With r²SCAN, we obtain for YCu12 in I4/mmm (remark: metallic, and in good metals electrons carry most of the heat) a K/G of 2.79, a longitudinal elastic wave velocity (v_l) of 4.94 km s⁻¹, a transverse speed of sound of 2.43 km s⁻¹, an average sound speed v_avg of 2.73 km s⁻¹, a Debye temperature θ_D of 346 K and a minimum lattice thermal conductivity of 0.99 W m⁻¹ K⁻¹.